Computed values

* CH₃OH* → CH₂OH* + H* on Ir(111) already carrying 2.9 × 10¹⁴ PF₃/cm², slab cell with a surface area of 1.03 nm²: r2SCAN+rVV10//rev-vdW-DF2 (remark: the same calculation in rev-vdW-DF2 missed its lab check on clean surfaces' barriers; any barrier to entering the layer is left out) energy of the activated complex relative to the reactant in the gas phase -0.15 eV
* surface reaction SiH₂I₂_ad → SiH₂I_ad + I_ad on Si-terminated NbSi₂(101̄2) in the presence of 16.3 coadsorbed F per nm², slab cell with a surface area of 1.53 nm²: rev-vdW-DF2 (remark: this method missed its lab check on clean surfaces' barriers; the layer has a lower arrangement that the search missed; the surface itself rearranges; the layer rearranges into a higher form than its reference, and a lower one may exist; may include a further rebuilding of the surface; only an estimate, as no saddle converged) energy of the activated complex relative to the reactant in the gas phase 1.95 eV
* MoCl₅(ads) → MoCl₄(ads) + Cl(ads) on Mo(321) at a Si precoverage of 5.4 nm⁻², slab cell with a surface area of 1.11 nm²: optB88-vdW//rev-vdW-DF2 (remark: the same calculation in rev-vdW-DF2 missed its lab check on clean surfaces' barriers) energy of the activated complex relative to the reactant in the gas phase -4.13 eV
* reaction Ru(CH2CHCHCH2)(PhEt)* → Ru(CH2CHCHCH)(PhEt)* + H* on Ru(10-15) precovered with 1.2 PhEt per nm², 1.69 nm² cell, PhEt: ethylbenzene: rev-vdW-DF2 (remark: this method missed its lab check on clean surfaces' barriers) energy of the activated complex relative to the reactant in the gas phase -4.56 eV
* reaction Mo((CH3)3CN)2(N(CH3)2)2* → Mo(CH3C(CH2)(CH3)N)((CH3)3CN)(N(CH3)2)2* + H* on Si-terminated tetragonal MoSi2(112) precovered with 3.6 I per nm², slab cell with a surface area of 1.65 nm²: r2SCAN+rVV10//rev-vdW-DF2 (remark: the same calculation in rev-vdW-DF2 missed its lab check on clean surfaces' barriers; the barrier may be too high, as the path starts above the reactants' lowest state; any barrier to entering the layer is left out) energy of the activated complex relative to the reactant in the gas phase -1.02 eV
* dissociation of adsorbed CH₃CH(CH₃)OH into CH₃C(CH₃)OH* and H* on Rh(111) bearing 1.3 hexafluoroacetylacetonate per nm², 1.57 nm² cell, hfac: hexafluoroacetylacetonate: r2SCAN+rVV10//rev-vdW-DF2 (remark: the same calculation in rev-vdW-DF2 missed its lab check on clean surfaces' barriers; any barrier to entering the layer is left out; the slab's lower magnetic state isn't used) energy of the activated complex relative to the reactant in the gas phase -0.54 eV
* H₂(ads) → 2 H(ads) on Al-terminated Al₃Ti(110), Cl precoverage 11.4 nm⁻², slab cell with a surface area of 1.4 nm²: RPBE//rev-vdW-DF2 (remark: the layer has a lower arrangement that the search missed; the barrier may be far too high, as the path may not begin at the reactant's lowest pose; the surface itself rearranges; may include a further rebuilding of the surface; a lower path may have been missed; DFT didn't follow the whole path) energy of the activated complex relative to the reactant in the gas phase 1.05 eV
* C54-TiSi₂(111) surface step Ti(CH₃)Cl₃(a) → Ti(CH₂)Cl₃(a) + H(a) (Si-terminated, 8.8 CH₃/nm² preadsorbed), slab cell with a surface area of 1.36 nm²: rev-vdW-DF2 (remark: this method missed its lab check on clean surfaces' barriers; the surface itself rearranges; the layer rearranges into a higher form than its reference, and a lower one may exist; may include a further rebuilding of the surface) energy of the activated complex relative to the reactant in the gas phase 1.71 eV
* reaction Si2H6* → 2 SiH3* on Ni/Si-terminated NiSi(010) (axes b < a < c): optB88-vdW//rev-vdW-DF2 (remark: the same calculation in rev-vdW-DF2 missed its lab check) energy of the activated complex relative to the reactant in the gas phase -0.98 eV
* reaction Si₃H₈* → SiH₃SiHSiH₃* + H* on Si-terminated TaSi₂(101̄2) precovered with 7.9 CH₃ per nm², slab cell with a surface area of 1.53 nm²: rev-vdW-DF2 (remark: this method missed its lab check on clean surfaces' barriers; the layer has a lower arrangement that the search missed; the saddle has no imaginary mode on a rigid slab; the surface itself rearranges; counts from the reactant's rearranged layer; the top may be too high, as its layer is in a higher form than the reactant's; any barrier to entering the layer is left out; the saddle is mainly another motion than the bond's breaking; further bonds break past the saddle) energy of the activated complex relative to the reactant in the gas phase 1.20 eV
* AlH(CH₃)₂* → AlH(CH₃)* + CH₃* on the Al/Ir-terminated IrAl(110) surface with 3.9 preadsorbed Al atoms/nm², slab cell with a surface area of 1.02 nm²: optB88-vdW//rev-vdW-DF2 (remark: the same calculation in rev-vdW-DF2 missed its lab check on clean surfaces' barriers; the saddle is mainly another motion than the bond's breaking) energy of the activated complex relative to the reactant in the gas phase -1.10 eV
* reaction Co(Me-amd)2* → Co(CH3NC(CH2)NCH3)(Me-amd)* + H* on Si-terminated CoSi2(111) precovered with 6.1 I per nm², 1.49 nm² cell, Me-amd: N,N'-dimethylacetamidinate: optB88-vdW//rev-vdW-DF2 (remark: the same calculation in rev-vdW-DF2 missed its lab check on clean surfaces' barriers; the surface itself rearranges; the search may have missed a lower arrangement of the layer) energy of the activated complex relative to the reactant in the gas phase 0.67 eV
* cyclo[CH₂CH₂CH₂CH₂CH₂]* → cyclo[CH₂CH₂CH₂CH₂CH]* + H* on Pt(111): RPBE//rev-vdW-DF2 energy of the activated complex relative to the reactant in the gas phase 1.18 eV